DFT results

LaCu2InO4 (space group P-3m1), +3% biaxial strain in the (0001) plane by r2SCAN+rVV10 -> ΔE vs. the undeformed cell 13.37 meV atom⁻¹, average in-plane stress (tensile positive) 4.374 GPa